First-principles data

Ni incorporated on the Cu sublattice (NiCu) in Cu3 Ge1 Mg2 (P6_3/mmc, #194) (1 of 18 replaced) was studied in WC (remark: doubtful: it includes the strain energy of another functional's geometry), where its substitution energy E_sub equals -0.32 eV.